DFT results

According to r2SCAN+rVV10, K2Cr2GeSe6 [C2/m] has an electrons per atom (filled shells, Ge 4p) of 2.2, an electrons per atom (filled shells, Se 4p) of 4.7 and a band centre from the valence band top (filled shells, Se 4p) of -2.37 eV.
At the r²SCAN level, YTi2Pt2In3 [Amm2] shows an electrons per atom (filled shells, In 5s) of 1.1, a band centre from the Fermi level (filled shells, In 5s) of -6.12 eV, an electrons per atom (filled shells, In 5p) of 2.3 and a band centre from the Fermi level (filled shells, In 5p) of -3.11 eV.
At the r²SCAN level, La3CoGa5 [P-62m] shows an electrons per atom (filled shells, La 5d) of 2.2, a band centre from the Fermi level (filled shells, La 5d) of -2.08 eV, an electrons per atom (filled shells, La 4f) of 0.2, a band centre from the Fermi level (filled shells, La 4f) of -1.31 eV, an electrons per atom (filled shells, Co 3d) of 7.9 and a band centre from the Fermi level (filled shells, Co 3d) of -1.46 eV.
At the r²SCAN level, La3Ga2Si4 [C2/m] shows an electrons per atom (filled shells, La 5d) of 2.2, a band centre from the Fermi level (filled shells, La 5d) of -2.52 eV, an electrons per atom (filled shells, La 4f) of 0.2, a band centre from the Fermi level (filled shells, La 4f) of -1.63 eV, an electrons per atom (filled shells, Ga 4s) of 1.0 and a band centre from the Fermi level (filled shells, Ga 4s) of -7.63 eV.
At the r²SCAN level, KInSiF6 [P312] shows an electrons per atom (filled shells, Si 3p) of 0.6, a band centre from the valence band top (filled shells, Si 3p) of -5.70 eV, an electrons per atom (filled shells, F 2p) of 5.7 and a band centre from the valence band top (filled shells, F 2p) of -3.55 eV.
According to r²SCAN, Hf4V3Mn5 [Amm2] has an electrons per atom (filled shells, Hf 5d) of 3.2, a band centre from the Fermi level (filled shells, Hf 5d) of -1.85 eV, an electrons per atom (filled shells, V 3d) of 3.9, a band centre from the Fermi level (filled shells, V 3d) of -1.68 eV, an electrons per atom (filled shells, Mn 3d) of 5.8 and a band centre from the Fermi level (filled shells, Mn 3d) of -2.12 eV.
According to r²SCAN, Sc2RuPdGa4 [Amm2] has an electrons per atom (filled shells, Ga 4s) of 1.1, a band centre from the Fermi level (filled shells, Ga 4s) of -6.86 eV, an electrons per atom (filled shells, Ga 4p) of 2.3 and a band centre from the Fermi level (filled shells, Ga 4p) of -3.15 eV.
According to r²SCAN, Rb2AgCl2F2 [I4/mmm] has an electrons per atom (filled shells, F 2p) of 5.7 and a band centre from the Fermi level (filled shells, F 2p) of -3.05 eV.